| Compound | Space group | System | Theory | Remark | Isotropic ⁶⁹Ga hyperfine coupling a [MHz] | Axial ⁶⁹Ga hyperfine coupling b (A∥ = a + 2b) [MHz] |
|---|---|---|---|---|---|---|
| monoclinic Ga$_{2}$O$_{3}$ | - | interstitial Ga, charge +2, spin 1/2, about Cs symmetry, nucleus: Ga with 4 O at 1.86 to 2.00 Å and 1 Ga at 2.49 Å, part of the defect, 2.49 Å from the atom with the most spin | PBEsol on HSE06 geometries | this charge is never the stable one; the isotropic part lacks core polarization | 835 | 31.2 |
| wurtzite GaN | P6$_{3}$mc, #186 | complex of the N vacancy and H at an interstitial site, charge +1, spin 1/2, about Cs symmetry, nucleus: Ga with 4 N at 1.94 to 1.95 Å, 3.12 Å from the atom with the most spin, mean of 2 alike | DD-PBE0 on HSE06 geometries | this charge is never the stable one; the isotropic part lacks core polarization | 51.6 | 2.86 |
| InGaZnO$_{4}$ (indium gallium zinc oxide) | P2/m, #10 | complex of substitutional Al on the Zn site and the In vacancy, Ga and Zn ordered in rows, charge -1, spin 1/2, on the In site with 6 O at a mean 2.19 Å, about Cs symmetry, nucleus: Ga with 5 O at 1.85 to 2.16 Å, 4.63 Å from the atom with the most spin, mean of 2 alike | PBEsol on HSE06 geometries | the isotropic part lacks core polarization | -10.1 | 0.47 |
| 3C-GaP | - | complex of the Ga vacancy and the P vacancy, charge -1, spin 1/2, about Cs symmetry, nucleus: Ga with 3 P at 2.31 to 2.32 Å, 4.21 Å from the atom with the most spin | hybrid DFT (HSE06) | this charge is never the stable one; the isotropic part lacks core polarization | 57.7 | 25.5 |
| zinc-blende GaAs | F-43m | vacancy of Ga next to interstitial H, charge 0, spin 1, about Cs symmetry, nucleus: Ga with 4 As at 2.45 to 2.47 Å, 2.45 Å from the atom with the most spin, mean of 2 alike | hybrid DFT (HSE06) | the ground state is unsure; rough, as it's sensitive to the k-mesh; the isotropic part lacks core polarization | -21.1 | 3.38 |
| zincite (ZnO) | - | complex of substitutional Ga on the Zn site and the Zn vacancy, charge +1, spin 1, about Cs symmetry, nucleus: Ga with 4 O at 1.81 to 1.90 Å, part of the defect, 4.77 Å from the atom with the most spin | hybrid DFT (HSE06) | the isotropic part lacks core polarization | -1.35 | 0.14 |